{"compound": "Nb2N", "space_group": "P-31m", "system": "Os migration by the vacancy mechanism, on Nb's site, paired with a vacancy of Nb, rich limits set by the pure elements or spontaneous vacancies, ignoring other compounds", "method": "PBEsol on r2SCAN geometries", "remark": "the same calculation in r2SCAN missed its lab check; diffusion in real samples may be far faster", "activation energy of diffusion with equilibrium vacancies (Nb-rich) [eV]": 5.92, "activation energy of diffusion with equilibrium vacancies (N-rich) [eV]": 4.31}
{"compound": "Nb", "space_group": "Im-3m", "system": "Ag migration by the vacancy mechanism, on Nb's site, paired with a vacancy of Nb", "method": "PBEsol on r2SCAN geometries", "remark": "the same calculation in r2SCAN missed its lab check on differences between solutes", "activation energy of diffusion with equilibrium vacancies [eV]": 3.56, "activation energy of diffusion at a fixed vacancy concentration [eV]": 0.71}